First-principles data

Task: estimate the RPBE on r2SCAN geometries result for one impact of a neutral 25 eV Ar atom on monoclinic-phase HfO2(-111) without adsorbates (incident at 55° from the normal, on a line that passes 1.80 Å from Hf 1.2 Å below the top and 1.58 Å from O 0.4 Å below the top, slab at 0 K) (remark: not checked against measurements; one trajectory, not a mean).
Answer: post-impact energy of the relaxed slab and all species leaving it, kinetic energy excluded, with respect to the original slab and the isolated projectile 1.18 eV